Calculated properties

At the r2SCAN on HSE06 geometries level, the vanadium interstitial in diamond cubic elemental silicon in Fd-3m (charge +1, spin 2, about D2d symmetry, nucleus: V with 10 Si at 2.47 to 2.75 Å, part of the defect and with the most spin) (remark: the ground state is unsure) shows a net unpaired spin inside the atomic Voronoi polyhedron of 2.543 electrons.
According to r2SCAN on HSE06 geometries, the Mo interstitial in monoclinic hafnium dioxide (charge -3, spin 1/2, about C1 symmetry, nucleus: Hf with 7 O at 2.04 to 2.25 Å, 4.4 Å from the atom with the most spin) (remark: this charge is never the stable one) has a net unpaired spin inside the atomic Voronoi polyhedron of 0.010 electrons.